PBEsol+SOC run on Li₂Na₂SeTe (P4mm) finished: formation energy per atom = -0.9 eV atom⁻¹
r2SCAN run on MgHf2Au3 (P4/mmm) finished: formation energy per atom = -0.5 eV atom⁻¹
LDA run on Ag2SiTe3 (Cmc21) finished: formation energy per atom = 0.0 eV atom⁻¹
r2SCAN run on Y₆WO₁₂ (R3̄) finished: formation energy per atom = -3.6 eV atom⁻¹; vs experiment: formation enthalpy -6694 kJ/mol
WC run on Lu₄CS₃ (I4/mmm) (remark: doubtful: it includes the strain energy of another functional's geometry) finished: formation energy per atom = -1.8 eV atom⁻¹
r2SCAN run on LaAgSn (F4̄3m) finished: formation energy per atom = -0.7 eV atom⁻¹
SevenNet-l3i5 (machine-learned potential) run on Sr₂GeSe₄ (P2₁/m) finished: formation energy per atom = -1.3 eV atom⁻¹
r2SCAN run on GaAlNSb (R3m) finished: formation energy per atom = -0.3 eV atom⁻¹
HSE06 run on Pd₉Mg₂Zn (P3̄m1) finished: formation energy per atom = -0.5 eV atom⁻¹
OFR2 run on YAlC (Cmcm) finished: formation energy per atom = -0.6 eV atom⁻¹
WC run on WRu2Cu (P4/mmm) (remark: doubtful: it includes the strain energy of another functional's geometry) finished: formation energy per atom = 0.2 eV atom⁻¹
optB88-vdW run on Ca2Ag2SeTeF2 (P4mm) (remark: doubtful: it includes the strain energy of another functional's geometry) finished: formation energy per atom = -2.1 eV atom⁻¹
TM run on Ni₂GaSb (P6̄m2) finished: formation energy per atom = -0.3 eV atom⁻¹
SevenNet-0+D3(BJ) (machine-learned potential) run on HfTiSe₄ (P2₁) finished: formation energy per atom = -1.1 eV atom⁻¹
HSE06 run on TiVZn₄ (P4/mmm) finished: formation energy per atom = -0.1 eV atom⁻¹
SevenNet-0 (machine-learned potential) run on SbNbO₄ (I4₁/a) finished: formation energy per atom = -2.0 eV atom⁻¹
AM05 run on Be₂Zn₃S₄Se (I4̄m2) finished: formation energy per atom = -0.8 eV atom⁻¹
HSE06 run on LuSH (P6₃/mmc) finished: formation energy per atom = -1.6 eV atom⁻¹
r2SCAN run on Cs₂SnH₆ (P3̄m1) finished: formation energy per atom = -0.1 eV atom⁻¹
PET-OMAD-S (machine-learned potential) run on KIn₂Cu₃P₂ (R3̄m) finished: formation energy per atom = -0.1 eV atom⁻¹
HSE06 run on CsKS (R3̄m) finished: formation energy per atom = -1.1 eV atom⁻¹
r2SCAN run on HfTeH₂ (I4mm) finished: formation energy per atom = -0.6 eV atom⁻¹
r2SCAN run on Y2PtCu (Amm2) finished: formation energy per atom = -0.8 eV atom⁻¹
PET-OMat-S (machine-learned potential) run on CaIn2PbBr6 (R3) finished: formation energy per atom = -1.3 eV atom⁻¹
PET-OMAD-S (machine-learned potential) run on SrLaCu2P2 (P-3m1) finished: formation energy per atom = -0.9 eV atom⁻¹
r²SCAN+rVV10 run on Ba₃PbSbSe₂Br (Immm) (remark: doubtful: it includes the strain energy of another functional's geometry) finished: formation energy per atom = -1.7 eV atom⁻¹
r2SCAN run on Cd₃Hg₂Te₅ (R3m) finished: formation energy per atom = -0.4 eV atom⁻¹
rev-vdW-DF2 run on YRh3Ga2 (P6/mmm) finished: formation energy per atom = -0.7 eV atom⁻¹
r2SCAN run on HfZr₃Hg₂ (P4mm) finished: formation energy per atom = -0.2 eV atom⁻¹
LDA run on WMoPtNi (Pmmm) finished: formation energy per atom = -0.1 eV atom⁻¹
HSE06 run on Sr2Al7GaS14 (P1) finished: formation energy per atom = -1.4 eV atom⁻¹
r2SCAN run on SrCdOTe (P6₃mc) finished: formation energy per atom = -1.7 eV atom⁻¹